the reaction MoO2(CH3C(O)CC(CH3)O)(acac)* → MoO2(acac)* + CH3C(O)CC(CH3)O* on Mo(110) (acac: acetylacetonate) was studied in harmonic transition-state theory on r²SCAN+rVV10//rev-vdW-DF2 (remark: the same calculation in rev-vdW-DF2 missed its lab check on barriers; close to its periodic image, so may depend on the cell's size; the barrier may be too low, as DFT didn't follow the whole path; the barrier may be far too high, as the path may not begin at the reactant's lowest pose), where its log₁₀ of the forward rate constant kf (s⁻¹) at 200 °C equals 3.7, its log₁₀ of the forward rate constant kf (s⁻¹) at 300 °C equals 5.4 and its log₁₀ of the forward rate constant kf (s⁻¹) at 400 °C equals 6.6.

Within harmonic transition-state theory on r²SCAN+rVV10//rev-vdW-DF2, the reaction Ir(acac)3* + O* → Ir(CH3C(O)CC(CH3)O)(acac)2* + OH* on Ir(111) precovered with 5.0 O per nm² (1.61 nm² cell, acac: acetylacetonate) (remark: the same calculation in rev-vdW-DF2 missed its lab check on clean surfaces' barriers; the barrier may be too high, as the path starts above the reactants' lowest state; may be too fast, as any rise to the separated fragments isn't counted) is found to have a log10 of the forward rate constant in site⁻¹ s⁻¹ at 200 °C and unit coverages of 1.2, a log10 of the forward rate constant in site⁻¹ s⁻¹ at 300 °C and unit coverages of 3.4 and a log10 of the forward rate constant in site⁻¹ s⁻¹ at 400 °C and unit coverages of 5.0.

Within harmonic transition-state theory on r²SCAN+rVV10//rev-vdW-DF2, cyclo[C(CH₂CH₃)CH₂CH₂CH₂CH]_ads → cyclo[C(CH₂CH₃)CH₂CH₂CHCH]_ads + H_ads at the ruthenium (10-11) surface (remark: the same calculation in rev-vdW-DF2 missed its lab check on barriers) is found to have a log₁₀ of the forward rate constant kf (s⁻¹) at 200 °C of 11.9, a log₁₀ of the forward rate constant kf (s⁻¹) at 300 °C of 12.1, a log₁₀ of the forward rate constant kf (s⁻¹) at 400 °C of 12.3, a log10 of the reverse rate coefficient in s⁻¹ per surface site at 300 °C, for unit coverages of the reacting species of 4.2 and a log10 of the probability of reaction per surface impingement from the gas at 300 °C of 0.0.

Within harmonic transition-state theory on rev-vdW-DF2, the reaction cyclo[CH(O)CH2CH2CHCHCH2CH2CH]* → cyclo[CCH2CH2CH(O)CHCH2CH2CH]* + H* on Rh(111) (remark: this method missed its lab check on barriers) is found to have a log₁₀ of the forward rate constant kf (s⁻¹) at 200 °C of 11.7, a log₁₀ of the forward rate constant kf (s⁻¹) at 300 °C of 11.9, a log₁₀ of the forward rate constant kf (s⁻¹) at 400 °C of 12.1 and a log10 of the reverse rate coefficient in s⁻¹ per surface site at 300 °C, for unit coverages of the reacting species of 6.5.

the reaction Al(dmap)* → Al* + dmap* on Cu(111) (dmap: 1-dimethylamino-2-propoxide) was studied in harmonic transition-state theory on rev-vdW-DF2 (remark: this method missed its lab check on barriers; the saddle has no imaginary mode on a rigid slab; DFT didn't follow the whole path), where its log₁₀ of the forward rate constant kf (s⁻¹) at 200 °C equals -9.2, its log₁₀ of the forward rate constant kf (s⁻¹) at 300 °C equals -5.5, its log₁₀ of the forward rate constant kf (s⁻¹) at 400 °C equals -2.8 and its log10 of the reverse rate coefficient in s⁻¹ per surface site at 300 °C, for unit coverages of the reacting species equals 10.1.

the reaction NO* → N* + O* on Co(0001) was studied in harmonic transition-state theory on rev-vdW-DF2 (remark: this method missed its lab check on barriers), where its log₁₀ of the forward rate constant kf (s⁻¹) at 200 °C equals 2.9, its log₁₀ of the forward rate constant kf (s⁻¹) at 300 °C equals 4.6, its log₁₀ of the forward rate constant kf (s⁻¹) at 400 °C equals 5.8 and its log10 of the reverse rate coefficient in s⁻¹ per surface site at 300 °C, for unit coverages of the reacting species equals -9.0.